Calculations on AgAuCs2S2 in Ama2 with r2SCAN (remark: doubtful: it includes the strain energy of another functional's geometry) yield an energy relative to the P-6m2 order with 0% unlike pairs of 2.637 meV/atom.